Simulation summary

r²SCAN+rVV10 gives amorphous Si<sub>22</sub>Ge<sub>15</sub>Se<sub>39</sub>Te<sub>24</sub> (remark: a learned potential made the glass) a mass density (ρ) of 4.015 g/cm³, an elastic modulus of 15.8 GPa, an average atomic coordination of 2.72, an average nearest-neighbor bond length of 2.430 Å and a formation energy of -0.187 eV/atom.

r²SCAN+rVV10 gives amorphous 49.5La<sub>2</sub>O<sub>3</sub>-15.3Al<sub>2</sub>O<sub>3</sub>-15.3Ta<sub>2</sub>O<sub>5</sub>-19.8TiO<sub>2</sub> (mol%) (remark: a learned potential made the glass) a mass density (ρ) of 6.111 g/cm³, an elastic modulus of 96.6 GPa, an average coordination number of the cations of 6.31, an average nearest-neighbor bond length of 2.284 Å and a formation energy of -3.55 eV/atom.

r²SCAN+rVV10 predicts that amorphous Hf63Zr16Al11Y10 oxynitride with 47% N (remark: a learned potential made the glass) has a mass density (ρ) of 8.166 g/cm³, an elastic modulus of 147 GPa, an average coordination number of the cations of 5.67, an average nearest-neighbor bond length of 2.138 Å and a formation energy of -2.69 eV/atom.

r²SCAN+rVV10 predicts that amorphous Si<sub>0.6</sub>Ca<sub>0.4</sub>O<sub>0.671</sub>N<sub>0.619</sub> (remark: a learned potential made the glass) has a mass density (ρ) of 2.889 g/cm³, an elastic modulus of 112 GPa, an average coordination number of the cations of 4.82, an average nearest-neighbor bond length of 2.072 Å and a formation energy of -2.24 eV/atom.

a learned potential predicts that amorphous Al69Si25Ta6 oxide has a mass density (ρ) of 3.080 g/cm³, a total atomic number density of 78.43 atoms/nm³ and an average coordination number of the cations of 4.364.

r²SCAN+rVV10 gives amorphous Hf<sub>0.76</sub>Al<sub>0.18</sub>La<sub>0.06</sub>O<sub>1.276</sub>N<sub>0.403</sub> (remark: a learned potential made the glass) a mass density (ρ) of 8.595 g/cm³, an elastic modulus of 159 GPa, an average coordination number of the cations of 5.85, an average nearest-neighbor bond length of 2.106 Å and a formation energy of -3.13 eV/atom.

r²SCAN+rVV10 predicts that amorphous 87ZrO<sub>2</sub>-9.3TiO<sub>2</sub>-3.6Ta<sub>2</sub>O<sub>5</sub> (mol%) (remark: a learned potential made the glass) has a mass density (ρ) of 5.605 g/cm³, an elastic modulus of 130 GPa, an average coordination number of the cations of 6.36, an average nearest-neighbor bond length of 2.102 Å and a formation energy of -3.59 eV/atom.

r²SCAN+rVV10 gives amorphous As<sub>13</sub>Te<sub>63</sub>Se<sub>24</sub> (remark: a learned potential made the glass) a mass density (ρ) of 5.343 g/cm³, an elastic modulus of 18.5 GPa, an average atomic coordination of 2.32, an average nearest-neighbor bond length of 2.687 Å and a formation energy of 0.0849 eV/atom.

r²SCAN+rVV10 gives amorphous 70.9Al<sub>2</sub>O<sub>3</sub>-29.1SrO (mol%) (remark: a learned potential made the glass) a mass density (ρ) of 3.328 g/cm³, an elastic modulus of 117 GPa, an average coordination number of the cations of 4.76, an average nearest-neighbor bond length of 1.993 Å and a formation energy of -3.25 eV/atom.

r²SCAN+rVV10 predicts that amorphous 87HfO<sub>2</sub>·13ZrO<sub>2</sub> (remark: a learned potential made the glass) has a mass density (ρ) of 8.921 g/cm³, an elastic modulus of 149 GPa, an average coordination number of the cations of 6.47, an average nearest-neighbor bond length of 2.113 Å and a formation energy of -3.71 eV/atom.

r²SCAN+rVV10 gives amorphous Ge<sub>5</sub>Te<sub>89</sub>Se<sub>6</sub> (remark: a learned potential made the glass) a mass density (ρ) of 5.605 g/cm³, an elastic modulus of 18.3 GPa, an average atomic coordination of 2.29, an average nearest-neighbor bond length of 2.782 Å and a formation energy of 0.103 eV/atom.

r²SCAN+rVV10 predicts that amorphous 62.1HfO<sub>2</sub>-24.2Y<sub>2</sub>O<sub>3</sub>-13.7SiO<sub>2</sub> (mol%) (remark: a learned potential made the glass) has a mass density (ρ) of 7.213 g/cm³, an elastic modulus of 138 GPa, an average coordination number of the cations of 6.32, an average nearest-neighbor bond length of 2.166 Å and a formation energy of -3.72 eV/atom.